compound	system	theory	remark	log10 γ (reaction probability per gas-phase collision with the surface, no blocking by the layer, 300 °C)
the reaction HCOOH* → HCOO* + H* on Ru(0001) precovered with 2.9 PF3 per nm²	1.02 nm² cell	harmonic transition-state theory on rev-vdW-DF2	this method missed its lab check on clean surfaces' barriers; any barrier to entering the layer is left out	0.0
ligand elimination from Mo((CH3)3CN)2Cl2* to Mo((CH3)3CN)Cl2* + (CH3)3CN* on the Cl-covered (6.8 per nm²) (110) face of molybdenum	surface cell area 1.75 nm²	harmonic transition-state theory on optB88-vdW//rev-vdW-DF2	the same calculation in rev-vdW-DF2 missed its lab check on clean surfaces' barriers; may be too fast, as any rise to the separated fragments isn't counted	0.0
surface reaction N2H4(ads) → 2 NH2(ads) on Ir(111) with 1.2 EtCp per nm² coadsorbed	surface cell area 1.61 nm²	harmonic transition-state theory on r2SCAN+rVV10//rev-vdW-DF2	the same calculation in rev-vdW-DF2 missed its lab check on clean surfaces' barriers; any barrier to entering the layer is left out	0.0